DFT results

When the (001) surface plane of tetragonal Ti$_2$GeO$_6$ in P4$_2$/mnm, #136 (13.2 Å film) is calculated with GGA-PBEsol, the electron affinity is 4.55 eV.